Simulation summary

- Mg interstitial in a-SrTiO3, E_F − E_VBM = E_g/2: PBEsol on r2SCAN geometries (remark: not checked against measurements; a learned potential made the glass) ground-state charge state 2 e
- Ba interstitial in a-Si2N2O, E_F − E_VBM = E_g/2: HSE06 on r2SCAN geometries (remark: not checked against measurements; a learned potential made the glass; no lower charge was tried) ground-state charge state 2 e
- Si-rich a-SiN:H (13% H) containing one added Y atom, E_F − E_VBM = E_g/2: r2SCAN+rVV10 on r2SCAN geometries (remark: not checked against measurements; the glass is a bond-switching model) ground-state charge state 1 e
- SiC (F-43m), P on C's site at the C core of the 90° Shockley partial, Burgers vector 1/6⟨112⟩, line along ⟨110⟩, glide plane (111), core structure: glide set, with the double-period reconstruction, one defect per 12.3 Å of line: HSE06 on r2SCAN geometries (remark: not checked against measurements) equilibrium charge state q at the dislocation core for E_F = E_VBM + E_g/2 1 e, ground-state charge of the defect in bulk material away from the dislocation, E_F at the middle of the band gap 1 e
- an extra Ir atom in amorphous In2O3, Fermi level at mid-gap: r2SCAN+rVV10 on r2SCAN geometries (remark: not checked against measurements; a learned potential made the glass; no lower charge was tried; the cell was lower at charge 0, +1, +2 and +3, which isn't counted) ground-state charge state -1 e
- carbon (Fd-3m, cubic), 90° Shockley partial dislocation with an Na interstitial, Burgers vector 1/6⟨112⟩, line along ⟨110⟩, glide plane (111), core structure: glide set, with the double-period reconstruction, one defect per 10.1 Å of line: HSE06 on r2SCAN geometries (remark: not checked against measurements) equilibrium charge state q at the dislocation core for E_F = E_VBM + E_g/2 0.00 e, ground-state charge of the defect in bulk material away from the dislocation, E_F at the middle of the band gap 1 e, charge transition level ε(+1/0) at the dislocation core, relative to the bulk VBM 2.48 eV, charge transition level ε(0/-1) at the dislocation core, relative to the bulk VBM 3.79 eV, charge transition level ε(-1/-2) at the dislocation core, relative to the bulk VBM 4.33 eV, charge transition level ε(+1/0) in the bulk, relative to the VBM 3.85 eV